When SrZnB2O5 [#5] is calculated with r2SCAN, the formation energy per atom is -2.61 eV per atom.

When Tl3IrCl6 [#14] is calculated with r²SCAN+rVV10, the vertical energy gap from the conduction band edge to the next band up is 0.18 eV, the closest approach in energy of the top valence band to the next lower band around the VBM is 0.00 eV, the hole effective mass in the lightest direction is 1.34 m₀, the largest principal effective mass of holes is 4.26 m₀, the energy separation between the VBM and the opposite-spin valence band edge is 0.00 eV and the vertical energy spacing from the valence band edge to the next band below is 0.13 eV.

We ran r²SCAN+rVV10 on Sr14Nb6O29 [#1] and found that its compression modulus is 69 GPa.

We ran Meep, on r²SCAN with the gap of HSE06 on γ-tellurium dioxide and found that its zone efficiency of a planar lens at 532 nm is 37.7 %.

When AgTiF6 [P-1] is calculated with r²SCAN+U, the compression modulus is 20 GPa.

We ran isotropic Eliashberg theory in r²SCAN on Sc2Rh3In [#164] and found that its superconducting transition temperature from isotropic Eliashberg theory is 0.0 K.

We ran r²SCAN with spin-orbit coupling on Y4Ni3Ge [#25] and found that its average spin splitting at the Fermi level (r2SCAN) is 12 meV.

When the ordered TiGe0.5Si0.5 (100) surface [#11] is calculated with r2SCAN, the workfunction is 3.93 eV.

When Hf5O2N5 [C2/m] is calculated with isotropic Eliashberg theory in r²SCAN, the r2SCAN superconducting transition temperature from isotropic Eliashberg theory is 0.3 K.

We ran HSE06 on wurtzite-stannite Cu2CdSiS4 and found that its magnetic moment is 0.00 μB/atom.

We ran r2SCAN on Cu2MgIn2S5 [#8] and found that its maximum directional lattice thermal conductivity at 300 K from the Boltzmann transport equation with r2SCAN is 6.24 W m-1 K-1.

We ran r²SCAN with spin-orbit coupling on HgInPSe [#160] and found that its E_inv (r2SCAN, negative for inverted bands) is 0.19 eV.